Rh self-diffusion along the coincidence interface of Rh(111) with Ti(0001), near-coincidence match 16:13, rotated through 13.9°, Ti layer strained in plane by 1.6% and 1.6% | r2SCAN (remark: this method missed its lab check; an idealized interface; metastable, as the host can rebuild around the defect) | E$_{f}$(V_Rh): 1.37 eV
Rh self-diffusion along the coincidence interface of Rh(111) with Ta-terminated WC-type TaN(0001), matched at 16:13 surface cells, rotated by 13.9°, TaN strained by 1.5% and 1.5% | r2SCAN (remark: this method missed its lab check; an idealized interface) | E$_{f}$(V_Rh): 1.31 eV | E$_{f}$(Rh_i): 4.89 eV
Rh self-diffusion along the coincidence interface of Rh(111) with O-terminated α-quartz SiO2(0001), 13:4 supercell match, relative rotation 13.9°, with the strain (-1.5% and -1.5%) applied to SiO$_{2}$ | r2SCAN (remark: this method missed its lab check; an idealized interface) | E$_{f}$(V_Rh): 0.35 eV
volume self-diffusion in rhodium | RPBE+D4 (remark: the same calculation in r2SCAN missed its lab check) | E$_{f}$(V_Rh): 2.63 eV | E$_{f}$(Rh_i): 7.57 eV
Rh self-diffusion along the coincidence interface of Rh(111) with Si-terminated 3C-SiC(111), 4:3 supercell match, relative rotation 30°, with the strain (0.7% and 0.7%) applied to SiC | r2SCAN (remark: this method missed its lab check; an idealized interface; may depend on the cell's width) | E$_{f}$(V_Rh): 1.43 eV
Rh self-diffusion along the coincidence interface of Rh(111) with N-terminated TiN(111), 16:13 supercell match, relative rotation 13.9°, with the strain (-0.4% and -0.4%) applied to TiN | r2SCAN (remark: this method missed its lab check; an idealized interface) | E$_{f}$(V_Rh): 0.40 eV | E$_{f}$(Rh_i): 4.09 eV